{"formula": "bare Cu(111)", "case": "Si atom (in SiH2; bonded to 2 H, and to 3 Cu of the surface) of the adsorbed product of the step SiH2Cl* → SiH2* + Cl* (earlier: SiH2Cl2 dissociates at its bond to Cl), coverage 1.14 per nm²", "xc": "r²SCAN on r²SCAN+rVV10 geometries", "remark": "the product may have lower forms", "ground-state QTAIM charge of Si [e]": 1.35, "final-state Bader charge of Si, including the core-hole charge [e]": 0.32, "adsorbate Bader electron gain in the core-hole state (overstates charge transfer)": 1.38}
{"formula": "bare Al(111)", "case": "Si atom (in C3H9Si; bonded to 3 C, and to Al of the surface) of the adsorbed product of the step SiHMe3 → SiMe3* + H*, coverage 0.91 per nm²", "xc": "r²SCAN on r²SCAN+rVV10 geometries", "remark": "the product may have lower forms", "ground-state QTAIM charge of Si [e]": 1.66, "final-state Bader charge of Si, including the core-hole charge [e]": 0.99, "adsorbate Bader electron gain in the core-hole state (overstates charge transfer)": 0.60}
{"formula": "amorphous SiO2 between TiN(001) electrodes with 1.7 more O per nm²", "case": "Si atom (bonded to 3 O at 1.61 to 1.71 Å and 1 Si at 2.46 Å; 1.5 Å from the defect's centre; 3.0 Å into the amorphous SiO2 from the electrode's outer plane) at an O vacancy (3.9 Å into the amorphous SiO2 from the electrode's outer plane) in a stack", "xc": "DFT (r2SCAN)", "remark": "one small model of the interface", "ground-state QTAIM charge of Si [e]": 2.43, "on-site electron population difference, core-hole state minus ground state, in bands within ~1 eV of EF": 0.04}
{"formula": "bare β-Si3N4(0001)", "case": "surface Si atom (bonded to 3 N, and to O of the adsorbate; 0.3 Å below the adsorbate-free surface's top heavy atom; Si-N 1.62 to 1.78 Å, Si-adsorbate O 1.69 Å; one of 2 alike) beside reacted dicobalt hexacarbonyl tert-butylacetylene (split into C12H9Co2O6 (on N and Si) and H (on N)), coverage 0.67 per nm²", "xc": "r²SCAN on r²SCAN+rVV10 geometries", "remark": "the surface is metastable, as it has a lower form; other products may be lower", "ground-state QTAIM charge of Si [e]": 3.09, "final-state Bader charge of Si, including the core-hole charge [e]": 3.10, "max–min spread in initial-state Si 2p3/2 chemical shifts among like atoms [eV]": 0.22}
{"formula": "wurtzite ZnO(10-10) fluorinated to 11.9 F/nm²", "case": "Si atom (bonded to N and 3 C) of intact adsorbed SiMe3(NMe2), adsorbate coverage of 0.75 per nm²", "xc": "r²SCAN on r²SCAN+rVV10 geometries", "remark": "the surface is metastable, as it has a lower form; a bond of the surface opens", "ground-state QTAIM charge of Si [e]": 2.84, "final-state Bader charge of Si, including the core-hole charge [e]": 2.00, "adsorbate Bader electron gain in the core-hole state (overstates charge transfer)": 0.10}
{"formula": "clean (111) surface of Cu2O", "case": "Si atom (in C3H9Si; bonded to 3 C, and to O of the surface) of reacted SiMe3Cl (split into C3H9Si (on Cu and O) and Cl (on Cu)), adsorbate coverage of 0.81 per nm²", "xc": "r²SCAN on r²SCAN+rVV10 geometries", "remark": "another termination may be more stable; the surface is metastable, as it has a lower form; includes a rearrangement of the slab; other products may be lower", "ground-state QTAIM charge of Si [e]": 2.88, "final-state Bader charge of Si, including the core-hole charge [e]": 2.18, "adsorbate Bader electron gain in the core-hole state (overstates charge transfer)": 0.32}
{"formula": "clean CoSi2(111) surface with Si–Co–Si trilayer termination", "case": "surface Si atom (bonded to 2 Co, and to 2 O of the adsorbate; 1.1 Å above the adsorbate-free surface's top heavy atom) beside reacted RuO4 (split into O3Ru (on Co and Si) and O (on Co and Si)), adsorbate coverage of 0.91 per nm²", "xc": "r²SCAN on r²SCAN+rVV10 geometries", "remark": "other products may be lower", "ground-state QTAIM charge of Si [e]": 1.85, "final-state Bader charge of Si, including the core-hole charge [e]": 1.53}
{"formula": "bare, unpassivated (-111) surface of the monoclinic polymorph of ZrO2", "case": "Si atom (bonded to 3 H and Si) of intact adsorbed Si2H6, adsorbate coverage of 0.75 per nm²", "xc": "r²SCAN on r²SCAN+rVV10 geometries", "remark": "at best metastable, as a reacted form is lower", "ground-state QTAIM charge of Si [e]": 1.59, "final-state Bader charge of Si, including the core-hole charge [e]": 0.92, "adsorbate Bader electron gain in the core-hole state (overstates charge transfer)": 0.22}
{"formula": "4H-SiC slab with a bare (11-20) face", "case": "surface Si atom (bonded to 3 C, and to C of the adsorbate; 0.1 Å below the adsorbate-free surface's top heavy atom) beside intact adsorbed acetylacetone (enol), adsorbate coverage of 0.93 per nm²", "xc": "r²SCAN on r²SCAN+rVV10 geometries", "remark": "at best metastable, as a reacted form is lower", "ground-state QTAIM charge of Si [e]": 2.73, "final-state Bader charge of Si, including the core-hole charge [e]": 1.74}
{"formula": "aluminum nitride", "sg": "F-43m", "case": "silicon replacing nitrogen at the intrinsic stacking fault on the (111) plane, charge state -1", "xc": "r²SCAN (VASP)", "silicon Bader net charge at the nearest site to the fault plane [e]": -2.7, "minimum Si–Al separation for the site nearest the fault plane [Å]": 2.186, "Si off-site displacement (site nearest the fault plane) [Å]": 0.01, "net atomic charge of Si from Bader analysis, far from the fault [e]": -2.6, "distance from Si to its nearest Al neighbor in the bulk-like region far from the fault [Å]": 2.188, "off-site shift Δr(Si) at a site remote from the fault [Å]": 0.00}
{"formula": "hydroxylated α-Al2O3(0001) (5.1 terminal OH/nm², 5.1 bridging OH/nm²)", "case": "Si atom (in C3H9Si; bonded to 3 C, and to O of the surface) of the adsorbed product of the step O-H* + SiMe3(NMe2) → O-SiMe3* + HNMe2, adsorbate coverage of 0.73 per nm²", "xc": "r²SCAN on r²SCAN+rVV10 geometries", "remark": "the product may have lower forms", "ground-state QTAIM charge of Si [e]": 2.92, "final-state Bader charge of Si, including the core-hole charge [e]": 2.29, "adsorbate Bader electron gain in the core-hole state (overstates charge transfer)": 0.21}
{"formula": "bare TiN(100)", "case": "Si atom (in SiH3; bonded to 3 H, and to 2 Ti of the surface) of the adsorbed product of the step Si2H6 → SiH3* + SiH3*, coverage 0.86 per nm²", "xc": "r²SCAN on r²SCAN+rVV10 geometries", "remark": "the product may have lower forms", "ground-state QTAIM charge of Si [e]": 1.48, "final-state Bader charge of Si, including the core-hole charge [e]": 0.89, "adsorbate Bader electron gain in the core-hole state (overstates charge transfer)": 0.64}
{"formula": "Cl-terminated Si0.5Ge0.5(100)-(2×1) (one Cl per dimer atom)", "case": "surface Si atom (bonded to 2 Si and Ge, and to O of the adsorbate; 3.4 Å below the adsorbate-free surface's top heavy atom) beside reacted O2 (split into 2 × O (on Si)), adsorbate coverage of 0.82 per nm²", "xc": "r²SCAN on r²SCAN+rVV10 geometries", "remark": "one random arrangement of the alloy; other products may be lower", "ground-state QTAIM charge of Si [e]": 0.94, "final-state Bader charge of Si, including the core-hole charge [e]": -0.04}
{"formula": "clean (10-10) surface of GaN", "case": "Si atom (bonded to 3 Cl and Si) of intact adsorbed Si2Cl6, adsorbate coverage of 1.01 per nm²", "xc": "r²SCAN on r²SCAN+rVV10 geometries", "remark": "partly dissociated, with a bond stretched by over 18%; at best metastable, as a reacted form is lower", "ground-state QTAIM charge of Si [e]": 1.70, "final-state Bader charge of Si, including the core-hole charge [e]": 1.22, "adsorbate Bader electron gain in the core-hole state (overstates charge transfer)": 0.26}
{"formula": "alpha-quartz germanium dioxide", "sg": "P3_121", "case": "F-Si pair (FO–SiGe), charge +1, atom: Si with 1 F at 1.59 Å and 3 O at 1.62 Å, part of the defect", "xc": "DFT (r2SCAN)", "Si Bader charge q (ground state) [e]": 3.25}